First-principles data

transition-state theory on optB88-vdW//r²SCAN+rVV10 gives the reaction Ru(dmbd)(CO)3 → Ru(dmbd)(CO)2* + CO* (Ru(dmbd)(CO)3 = tricarbonyl(2,3-dimethylbutadiene)ruthenium) at a full inhibitor layer of butanethiol (bound by BuSH → C4H9S* + ½ H2; 6.1 per nm²), less one molecule per cell, on bare Cu(111) slab (1.48 nm² surface unit cell, gas-phase pressure of 10 Pa) (remark: not checked against measurements; a higher saddle may lie on the way; from a constrained structure, not a true saddle; the inhibitors move aside, over an unknown barrier; the top may be a constrained point on the way into the layer; with estimated vibrations) an Arrhenius activation energy of the reaction from the adsorbed state at 250 °C of 2.82 eV, a log10 of the first-order rate constant for reaction of the adsorbed species, in s⁻¹, at 250 °C of -16.1, a common logarithm of the rate coefficient for the reverse process (per second) at 250 °C of 1.5 and a log10 of forward reaction events per site per second at 250 °C, disregarding the reverse reaction of -23.7.
HSE06 (partly with r²SCAN force constants) + T-matrix and Boltzmann transport predicts that a La substitutional on Ga in indium gallium zinc oxide in R3m, no. 160 (ordered structure, neutral defects at 1 × 10²⁰ cm⁻³, 300 K, RTA) (remark: the same calculation in r2SCAN missed its lab check; the real, disordered material conducts heat much less well) has a phonon frequency at 50% cumulative lattice thermal conductivity of 1.3 THz and a phonon mean-free-path threshold below which 50% of heat conduction occurs of 230 nm.